Simulation summary

* a Ge vacancy near the interface of SiO2 on Si0.75Ge0.25(110) strained to Si, 2.8 Å into the Si0.75Ge0.25 from interface 1, at a site bonded to 4 Si: r²SCAN (remark: one site in one model; includes a wider rearrangement of the stack; not converged with the cell's size; the same calculation in HSE06 missed its lab check) ε(0/-1) − E_VBM, Si0.75Ge0.25 0.25 eV